DFT results

rhombohedral Bi$_2$Te$_3$, Sn-on-Te substitution (Sn$_\text{Te}$), occupying the 6c position, with site-to-neighbor distances to 3 Bi and 2 Te averaging 3.36 Å by r²SCAN+rVV10 (remark: this charge state isn't settled) → Bader charge of the Sn atom (defect charge +4) 0.63 e, Bader charge of the Sn atom (defect charge +2) 0.49 e
clean InN(0001)-2×2 with In adatoms, neutral Sn atom on In's site, 1.30 nm² cell by r²SCAN+rVV10 (remark: its electronic state is in doubt; the polar slab has an unscreened field) → Bader charge of the Sn atom (in the top atomic layer (a threefold site)) 1.15 e